Simulation summary

Ag7Al (I4/mmm), (100) surface, 8.1 Å film by HSEsol → N(E) within ~0.2 eV of E<sub>F</sub> 0.306 states/eV per atom
Ga<sub>3</sub>NPSb (P3m1, #156) by PBEsol → N(E) within ~0.2 eV of E<sub>F</sub> 0.178 states/eV per atom, VRH shear modulus G 32.13 GPa, aggregate Young's modulus Y (VRH) 84.45 GPa, elastic tensor component C<sub>11</sub> 115.1 GPa, elastic tensor component C<sub>12</sub> 55.74 GPa, elastic tensor component C<sub>13</sub> 47.30 GPa